Compound & System & Functional & Remark & Result \\
\hline
Mo(Pb) alloy at 650 K & - & DFT (r2SCAN) & - & ΔG_seg (bulk → GB) -1.435 eV; solute segregation energy at the strongest trapping site -1.705 eV; excess volume per solute atom 6.362 Å^3 \\
Al3Sr on amorphous HfSiO4 & - & DFT (r2SCAN) & a learned potential made the glass & separated-electrode WF 2.600 eV; work of adhesion Wad for rigid separation 1.767 J/m² \\
Ge substituting for Si at the Si(001)/SiO2 interface (dimer-containing model) & 0.42×10¹⁴ cm⁻² & DFT (r2SCAN) & an idealized interface; this method failed its lab check & dopant segregation energy (interface minus Si bulk) -0.07 eV; dopant-induced potential step at the SiO2/Si interface (positive when SiO2 bands rise relative to Si) -0.01 eV \\
a-LaO0.91N0.39 in contact with InGaAs2 & - & DFT (r2SCAN) & a learned potential made the glass; this method failed its lab check & dielectric layer mass density 5.761 g/cm3; electronic contribution to the insulator's dielectric constant 4.998 \\
4H SiC(10-10)/orthorhombic KAuO2(011) junction & - & r2SCAN+rVV10 with HSE06 band edges & - & valence band offset (SiC relative to KAuO2) 0.94 eV; conduction band offset (SiC relative to KAuO2) 1.19 eV \\
orthorhombic Si2N2O(110)/γ-Bi2MoO6(120) interface & - & r2SCAN+rVV10 & - & ideal work of separation 1.82 J/m²; shortest nearest-neighbour distance across the interface 1.64 Å; interface dipole barrier 0.92 eV \\
I4/m Ti5Te4(100) on Cm ScAl3N4(010) [wurtzite (11-20)] & - & r2SCAN+rVV10 with HSE06 band edges & this method failed a lab check: a barrier's change between two metals on one substrate & n-type Schottky barrier 2.13 eV; p-type Schottky barrier 2.91 eV \\
rutile IrO2(100)/cubic BeSe(110) interface & - & r2SCAN+rVV10 & - & shortest nearest-neighbour distance across the interface 1.49 Å; interface dipole barrier 0.83 eV \\
pyrite-type PdSb2(100)/cubic BaS(100) interface & - & r2SCAN+rVV10 & this method failed a lab check: work of separation & ideal work of separation 0.61 J/m² \\
hexagonal V2AlC(0001)/orthorhombic Si2N2O(010) contact & - & r2SCAN+rVV10 with HSE06 band edges & this method failed a lab check: a barrier's change between two metals on one substrate & n-type Schottky barrier 3.62 eV; p-type Schottky barrier 3.03 eV \\
tetragonal TaO2(100)/rhombohedral Bi2Te3(0001) interface & - & r2SCAN+rVV10 & this method failed a lab check: work of separation & ideal work of separation 0.22 J/m² \\
HfPd3/InAlP2(001) interface & - & r2SCAN with HSE06 band edges & this method failed its lab check & n-type Schottky barrier 1.23 eV; p-type Schottky barrier 1.00 eV \\
cubic GaSb(110)/tetragonal CdGeAs2(101) interface & - & r2SCAN+rVV10 & - & ideal work of separation 0.72 J/m²; shortest nearest-neighbour distance across the interface 2.40 Å; interface dipole barrier 0.02 eV \\
MAX-phase Ti2AlN(0001)/tetragonal BaHI(001) interface & - & r2SCAN+rVV10 & this method failed a lab check: work of separation & ideal work of separation 0.94 J/m² \\
interface of AlGaN (Al fraction 0.5) with GaN on a (0001) Al0.5Ga0.5N substrate & - & HSE06 + SOC & - & conduction band offset (GaN relative to Al0.5Ga0.5N) -0.576 eV; calculated energy gap of Al0.5Ga0.5N 4.297 eV; calculated energy gap of GaN 3.288 eV \\
antimony occupying the arsenic site at the boundary between the In0.25Ga0.75As layer and the underlying GaAs(001) & 1.56×10¹⁴ cm⁻² & DFT (r2SCAN) & - & E(As site, bulk GaAs) − E(main interface site) 0.00 eV; relative energy when substituting for As in the 8th GaAs atomic layer (main interface site = 0) 0.00 eV; total energy with the impurity replacing As in the fourth atomic layer of GaAs minus that with it at the main interface site 0.00 eV; relative energy (As site in the 2nd atomic layer of GaAs vs. main interface site) 0.00 eV; energy with respect to the main interfacial site when replacing arsenic in the first atomic layer of In0.25Ga0.75As 0.04 eV; E(As site, bulk In0.25Ga0.75As) − E(main interface site) 0.04 eV \\
Os(0001) deposited on MgF2(101) & - & r2SCAN+rVV10 with HSE06 band edges & - & n-type Schottky barrier 3.55 eV \\
Fm-3m PbTe(100) on Fm-3m MgO(100) & - & r2SCAN+rVV10 & - & ideal work of separation 0.41 J/m²; shortest nearest-neighbour distance across the interface 3.22 Å; interface dipole barrier 0.45 eV \\
interface of Hg0.125Zn0.875Se0.3125Te0.6875 with In0.8125Al0.1875P0.6875Sb0.3125 on a (110) InP substrate & - & HSE06 + SOC & - & valence band offset (Hg0.125Zn0.875Se0.3125Te0.6875 relative to In0.8125Al0.1875P0.6875Sb0.3125) -0.193 eV; calculated energy gap of Hg0.125Zn0.875Se0.3125Te0.6875 1.445 eV; calculated energy gap of In0.8125Al0.1875P0.6875Sb0.3125 1.028 eV \\
1L-PtTe2 on a Mo(110) electrode & - & r2SCAN+rVV10 & - & work of adhesion W_adh for rigid separation 1.990 J/m²; sheet-to-surface distance 2.493 Å; contact work function 4.772 eV; vacuum level shift on adding the 2D layer -0.091 eV \\
Re3B on GaN(10-10) & - & DFT (r2SCAN) & - & γ_int 2.85 J/m² \\
Er2Pt/β-Ga2O3(100) interface & - & DFT (r2SCAN) & - & γ_int -3.90 J/m² \\
cubic CdS(110)/perovskite YCrO3(100) junction & - & r2SCAN+rVV10 with HSE06 band edges & - & valence band offset (CdS relative to YCrO3) 0.28 eV; conduction band offset (CdS relative to YCrO3) -2.04 eV \\
hexagonal Mg(10-10)/tetragonal YSi2(103) interface & - & r2SCAN+rVV10 & - & ideal work of separation 1.37 J/m²; shortest nearest-neighbour distance across the interface 2.56 Å; ΔΦ (Mg relative to YSi2) -0.69 eV \\